First-principles data

[anisotropic Eliashberg theory in r2SCAN] rock-salt ZrN: anisotropic Eliashberg Tc (r2SCAN) = 14.3 K [experiment: superconducting temperature 10.7 K (B1, NaCl type)]
[Boltzmann equation in PET-MAD, on a structure that the potential relaxed and DFT didn't] MgCoAlO₄ (P4₁22, No. 91), temperature: 300: MLIP-BTE fraction of phonon thermal conductivity arising from intermode tunneling at 300 K = 2.04 %, fractional four-phonon scattering rate Γ4/Γ_tot of heat-carrying phonons at 300 K from the Boltzmann transport equation (BTE) using an ML interatomic potential = 1.8 %, MLIP-BTE mean free path Λ50 at 50% thermal conductivity accumulation at 300 K = 156.4 nm, phonon thermal conductivity along a at 300 K from the BTE with MLIP force constants = 38.15 W/m-K, BTE-calculated LTC along the b axis at 300 K using a machine-learning force field (MLFF) = 38.15 W/m-K, lattice thermal conductivity along the c axis at 300 K (BTE, MLIP) = 44.53 W/m-K